crystal & space group & method & result \\
\hline
ErZn$_{3}$ & No. 62 & DFT-r2SCAN & average volume per atom 17.5 A^3/atom \\
PrPd2Ga & Pnma & DFT-r2SCAN & mean net atomic charge of Pr from Bader analysis 1.56 e; mean net atomic charge of Pd from Bader analysis -0.84 e; mean net atomic charge of Ga from Bader analysis 0.12 e \\
Sc$_{3}$Zr$_{3}$MnTe$_{2}$ & No. 189 & DFT-r2SCAN & magnetization M 0.34 μB per atom \\
NbMnGe & No. 62 & DFT-r2SCAN & N(E$_{F}$) 0.51 per eV per atom \\